Computed values

Within r²SCAN+rVV10, CdIn2SiP4 in I-42m is found to have a shear modulus of 37 GPa and a Young's modulus of 96 GPa.
Cd4Te3Se in P-43m was studied in r²SCAN+rVV10, where its shear modulus equals 14 GPa and its Young's modulus equals 37 GPa.
TlSbO2 in Cc was studied in r²SCAN+rVV10, where its shear modulus equals 9 GPa and its Young's modulus equals 25 GPa.
Within r2SCAN, RbPtTe in P213 is found to have a shear modulus of 13 GPa and a Young's modulus of 35 GPa.
ZrPtGa in P-62c was studied in r2SCAN, where its shear modulus equals 81 GPa and its Young's modulus equals 210 GPa.
HfNi4Ga in F-43m was studied in r2SCAN, where its shear modulus equals 72 GPa and its Young's modulus equals 193 GPa.
Within r2SCAN, Ta11TcGe24 in C2 is found to have a shear modulus of 96 GPa and a Young's modulus of 238 GPa.
Within r2SCAN, ErZnIn in P63mc is found to have a shear modulus of 56 GPa and a Young's modulus of 135 GPa.
WMoSe4 in Pmma was studied in r²SCAN+rVV10, where its shear modulus equals 36 GPa and its Young's modulus equals 88 GPa.
trirutile LiTaWO6 was studied in r2SCAN, where its shear modulus equals 72 GPa and its Young's modulus equals 180 GPa.
Within r²SCAN+rVV10, Ba2SnSe3F2 in Pnma is found to have a shear modulus of 23 GPa and a Young's modulus of 59 GPa.
Al5As3S3 in Pna21 was studied in r²SCAN+rVV10, where its shear modulus equals 32 GPa and its Young's modulus equals 80 GPa.
Within r2SCAN, Fe3GaB in R-3m is found to have a shear modulus of 80 GPa and a Young's modulus of 201 GPa.
Be3Se2S in Cmc21 was studied in r²SCAN+rVV10, where its shear modulus equals 60 GPa and its Young's modulus equals 147 GPa.
In experiments on Ni3Si2 (Cmc21), the Young's modulus is 166.77 GPa. Ni3Si2 in Pnma was studied in r2SCAN, where its shear modulus equals 87 GPa and its Young's modulus equals 227 GPa.
Within r²SCAN+rVV10, 2H-LiNbS2 in P63/mmc is found to have a shear modulus of 65 GPa and a Young's modulus of 156 GPa.
SrCa2GeS4 in Cm was studied in r2SCAN, where its shear modulus equals 28 GPa and its Young's modulus equals 71 GPa.
Within r²SCAN+rVV10, Ca2YAgAsBr5 in P-3m1 is found to have a shear modulus of 12 GPa and a Young's modulus of 31 GPa.
Pt2Te in P63/mmc was studied in r2SCAN, where its shear modulus equals 47 GPa and its Young's modulus equals 128 GPa.
Within r²SCAN+rVV10, Ni9As8 in Fm-3m is found to have a shear modulus of 51 GPa and a Young's modulus of 134 GPa.
Within r2SCAN, Mn2RhAu in P4/nmm is found to have a shear modulus of 55 GPa and a Young's modulus of 145 GPa.
Ba5Zn3O in P4/nmm was studied in r²SCAN+rVV10, where its shear modulus equals 15 GPa and its Young's modulus equals 37 GPa.
Ti3Au2C2 in R-3m was studied in r2SCAN, where its shear modulus equals 64 GPa and its Young's modulus equals 171 GPa.
Within r2SCAN, ThRu3 in Cmcm is found to have a shear modulus of 63 GPa and a Young's modulus of 165 GPa.